Calculated properties

crystal & functional & remark & activation energy (E_a) relative to the adsorbed reactant state [eV] \\
\hline
adsorbed CHCHC splitting into adsorbed CHC and CH on tetragonal MoSi2(110) with Mo/Si termination & r2SCAN+rVV10//rev-vdW-DF2 & the same calculation in rev-vdW-DF2 missed its lab check & 2.19 \\